{"compound": "clean Pd(110) surface", "system": "recoil ejection of Pd from the surface, 0.86 nm² cell at 0 K, one run after an energy transfer of 5.061 eV knocks the outermost Pd outward along the normal, initially 7 Pd–Pd bonds to the surface", "method": "r2SCAN molecular dynamics", "kinetic energy of Pd along the surface normal at t = 196.98 fs [eV]": 0.52, "kinetic energy of Pd along the surface normal at t = 250.98 fs [eV]": 0.37}